Q: What does PBEsol ΔSCF on r2SCAN+rVV10 geometries give for a Br atom (in Br3Si; bonded to Si) of reacted SiBr4 (split into Br3Si (on Hf and O) and Br (on Hf)) on bare monoclinic HfO2(-111) (coverage 0.76 per nm²) (remark: not checked against measurements; other products may be lower)?
A: The Br 3d5/2 XPS chemical shift referenced to the Br atom bonded to Si in the free SiBr$_4$ molecule is -0.64 eV.

Task: estimate the PBEsol ΔSCF on r2SCAN+rVV10 geometries result for a Br atom (in a molecule with no bond to the surface; bonded to 3 F) of intact adsorbed BrF3 on silanol-terminated SiO$_2$ (α-cristobalite, (101) face) with 4.9 single ≡Si–OH sites per nm² (adsorbate coverage of 0.61 per nm²) (remark: not checked against measurements; less sure, as electrons probably drifted into a level that the hole pulls down).
Answer: E$_B$(Br 3d5/2) − E$_B$(Br 3d5/2 of Br bonded to 3 F in gas-phase BrF$_3$) -1.56 eV

Q: What does r2SCAN ΔSCF on r2SCAN+rVV10 geometries give for a Br atom (bonded to Si of the surface) of reacted TiBr4 (split into Br3Ti (on Ni and Si) and Br (on Si)) on clean (010)-oriented NiSi surface (Pnma convention, b shorter than a and c) (adsorbate coverage of 0.89 per nm²) (remark: not checked against measurements; the thin slab distorts; the surface is metastable, as it has a lower form; other products may be lower)?
A: The Br 3d5/2 binding energy shift relative to Br bonded to Ti in gas-phase TiBr$_4$ (work function of the adsorbate-free surface added) is -2.47 eV, the Br 3d5/2 BE shift, initial-state part (adsorbate-free surface WF added, reference: Br bonded to Ti in gas-phase TiBr$_4$) is -0.48 eV and the electronic relaxation part of the work-function-corrected bromine 3d5/2 XPS shift vs. Br attached to Ti in TiBr$_4$ vapour (Φ of the adsorbate-free surface added) is -1.99 eV.

Q: What does r2SCAN ΔSCF on r2SCAN+rVV10 geometries give for a Br atom (no bond to the surface; accepting 2 H bonds from N) of reacted HBr (split into Br (with no bond to the surface) and H (on N)) on a-Si$_3$N$_4$ carrying 4.3 F and 4.3 NH per square nanometre (adsorbate coverage of 0.86 per nm²) (remark: not checked against measurements; one small patch, and a learned potential made the glass; the surface is metastable, as it has a lower form; other products may be lower)?
A: The Br 3d5/2 XPS chemical shift referenced to the Br atom bonded to H in the free HBr molecule is -5.37 eV, the initial-state contribution to the bromine 3d5/2 chemical shift from bromine bonded to hydrogen in HBr vapour is -3.24 eV and the screening contribution to the Br 3d5/2 binding energy shift with respect to Br bound to H in gaseous HBr is -2.13 eV.